DFT results

We ran harmonic transition-state theory on r2SCAN+rVV10//rev-vdW-DF2 on the dissociation step Si2H6(ad) → 2 SiH3(ad) on Ir(111) initially covered with 3.1 × 10¹⁴ acac per cm² (1.61 nm² cell, acac: acetylacetonate) (remark: the same calculation in rev-vdW-DF2 missed its lab check on clean surfaces' barriers; the layer has a lower arrangement that the search missed; the layer rearranges into a higher form than its reference, and a lower one may exist; the search may have missed a lower arrangement of the layer; the path may rise further; any barrier to entering the layer is left out; only an estimate, as no saddle converged) and found that its log10 of the reaction probability per collision from the gas (300 °C, if the layer doesn't block it) is -5.0.

We ran harmonic transition-state theory on r2SCAN+rVV10//rev-vdW-DF2 on the dissociation of adsorbed CH3OH into adsorbed CH3O and H on I-precovered Mo(110) (6.2 I atoms per nm²) (surface cell area 1.12 nm²) (remark: the same calculation in rev-vdW-DF2 missed its lab check on clean surfaces' barriers; any barrier to entering the layer is left out) and found that its log10 of the reaction probability per collision from the gas (300 °C, if the layer doesn't block it) is -0.7.

When the dissociation of adsorbed SiH4 into adsorbed SiH3 and H on F-precovered Ru(0001) (11.8 F atoms per nm²) (surface cell area 1.02 nm²) is calculated with harmonic transition-state theory on r2SCAN+rVV10//rev-vdW-DF2 (remark: the same calculation in rev-vdW-DF2 missed its lab check on clean surfaces' barriers; the barrier may be too high, as the path starts above the reactants' lowest state; the layer rearranges into a higher form than its reference, and a lower one may exist; a lower path, on which other bonds change too, may exist; the barrier may be too low, as DFT didn't follow the whole path; any barrier to entering the layer is left out), the log10 of the reaction probability per collision from the gas (300 °C, if the layer doesn't block it) is 0.0.